First-principles data

tetragonal GeHf₂O₈Sn in P-4m2; revTPSS; calculated VBM–CBM gap 4.27 eV